Calculated properties

Calculations on ThMgCu2Si2 (P-3m1) with DFT (r2SCAN) yield a formation energy from the elements of -0.49 eV/atom. With DFT (r2SCAN), we obtain for WCrAl2 (P4mm) a formation energy from the elements of -0.06 eV/atom. Calculations on LaInGeS₄ (P2₁) with r2SCAN+rVV10 yield a formation energy from the elements of -1.18 eV/atom. With DFT (r2SCAN), we obtain for Cu2MnGaSe4 (I-42m) a formation energy from the elements of -0.57 eV/atom. Calculations on CaCu5-type YFe₅ with DFT (r2SCAN) yield a formation energy from the elements of 0.01 eV/atom. With DFT (r2SCAN), we obtain for Y₃IrPdAl₂Sn₂ (Amm2) a formation energy from the elements of -0.89 eV/atom. With DFT (r2SCAN), we obtain for Mg2ZnGa5 (Pbam) a formation energy from the elements of -0.04 eV/atom. With DFT (r2SCAN), we obtain for Pd₂AuAl (P4/mmm) a formation energy from the elements of -0.59 eV/atom.